An ordered monolayer of the thiol C18H38S (R-SH → RS* + ½ H2, R = octadecyl) on bare TiC(100) (4.29 molecules per nm², 2 per cell) was studied in rev-vdW-DF2 (remark: this kind of calculation missed its lab check; such tilts were far too large), where its mean chain tilt from the substrate normal equals 45 degrees.
An ordered monolayer of the alcohol C18H38O (R-OH → RO* + H*, R = octadecyl, H* on a surface anion) on uncovered (110) surface of TiO2 with the rutile structure (3.49 molecules per nm², 2 per cell) was studied in rev-vdW-DF2 (remark: this kind of calculation missed its lab check; sensitive to the slab's thickness; such tilts were far too large; protons moved, so the layer isn't quite the equation's product), where its mean chain tilt from the substrate normal equals 53.5 degrees.
An ordered monolayer of the sulfonic acid C4H10O3S (R-SO3H → RSO3* + H*, R = butyl, H* on a surface anion) on bare (110)-oriented RuO2 surface (5.1 molecules per nm², 2 per cell) was studied in rev-vdW-DF2 (remark: this kind of calculation missed its lab check; r2SCAN+rVV10's magnetism here may be an artefact; such tilts were far too large; not every molecule is bonded to the surface; without spin, though the layer may be magnetic), where its mean chain tilt from the substrate normal equals 23.5 degrees.
An ordered monolayer of the carboxylic acid C12H24O2 (R-COOH → RCOO* + H*, R = undecyl, H* on a surface anion) on bare (10-10)-oriented AlN surface (2.59 molecules per nm², 2 per cell) was studied in rev-vdW-DF2 (remark: this kind of calculation missed its lab check; such tilts were far too large), where its mean chain tilt from the substrate normal equals 62.5 degrees.